First-principles data

According to RPBE, rock-salt SnTe (space group Fm3̄m, No. 225) has a C33 of 101 GPa, a C44 of 16.3 GPa and a C66 of 16.3 GPa. Measurements on it find a C44 of 9.69 GPa (298 K).